Simulation summary

1. Ru2TaSn (space group I4/mmm): r2SCAN meta-GGA mean interband ε2 from 800 to 2500 nm 12
2. orthorhombic IrPd₃Ge₂ (space group Ibam, No. 72): r2SCAN meta-GGA mean interband ε2 from 800 to 2500 nm 15
3. La5Sb2AsN (space group P4/mmm): r2SCAN+rVV10 mean interband ε2 from 800 to 2500 nm 12
4. Hf2MoPd (space group P4/mmm): r2SCAN meta-GGA mean interband ε2 from 800 to 2500 nm 38
5. tetragonal Ba₂Al₇Si (space group P4̄m2, No. 115): r2SCAN meta-GGA mean interband ε2 from 800 to 2500 nm 26
6. ZrMnSi2 (space group Immm): r2SCAN meta-GGA mean interband ε2 from 800 to 2500 nm 39
7. orthorhombic Hf₅ZrRu₆ (space group Cmmm, No. 65): r2SCAN meta-GGA mean interband ε2 from 800 to 2500 nm 26
8. rhombohedral Rh₂Au₂Zn₃ (space group R3̄m, No. 166): r2SCAN meta-GGA mean interband ε2 from 800 to 2500 nm 28
9. Rh5AuGa4 (space group P4/mmm): r2SCAN meta-GGA mean interband ε2 from 800 to 2500 nm 29
10. tetragonal Sc₂MgIr₄In (space group P4/mmm, No. 123): r2SCAN meta-GGA mean interband ε2 from 800 to 2500 nm 23
11. monoclinic Ti₂GeSi (space group P2₁/m, No. 11): r2SCAN meta-GGA mean interband ε2 from 800 to 2500 nm 40
12. tetragonal Pd₈Zn₂P (space group P4/mmm, No. 123): r2SCAN meta-GGA mean interband ε2 from 800 to 2500 nm 37
13. orthorhombic Sr₂AgTe₃ (space group Cmcm, No. 63): r2SCAN+rVV10 mean interband ε2 from 800 to 2500 nm 9.2
14. tetragonal SrZnGa₃ (space group I4̄m2, No. 119): r2SCAN meta-GGA mean interband ε2 from 800 to 2500 nm 21
15. tetragonal FeVSe₂ (space group P4̄m2, No. 115): r2SCAN+rVV10 mean interband ε2 from 800 to 2500 nm 7.1
16. tetragonal Sr₄PtAu (space group P4/mmm, No. 123): r2SCAN meta-GGA mean interband ε2 from 800 to 2500 nm 22